MgZnSe2 (P3m1, trigonal), (11-20) surface, 4.1 Å thick
functional: PET-OMat-S (machine-learned potential)
surface energy: 0.28 J m⁻²

Mg4S3Te (P3m1), (11-20) surface, 6.2 Å film
functional: rSCAN
E_vac − E_VBM: 5.97 eV

InAs, (110) slab, about 13 Å thick, with phosphorus in place of the outermost arsenic
functional: r2SCAN+D3(BJ)-ATM
calculated min. direct gap: 0.771 eV

ferroelectric LiNbO3, (11-20) surface, 10.3 Å thick
functional: PBE
E_vac − E_VBM: 6.93 eV

CrSi (P6_3/mmc, hexagonal), (11-20) surface, 4.2 Å thick
functional: PBE
magnetic moment: 1.05 μB per atom

InGaSeTe (P3m1, trigonal), freestanding sheet, 1L nanosheet
functional: HSE06@PBE
calculated energy gap: 1.03 eV

Ga2TeSe (R3m, rhombohedral), freestanding sheet, 1L nanosheet
functional: LDA
remark: doubtful
E_vac − E_VBM: 5.20 eV

GaAl4AsSb4 (P1, triclinic)
functional: PET-OMat-S+D3(BJ) (machine-learned potential)
Θ_D (elastic): 288.2 K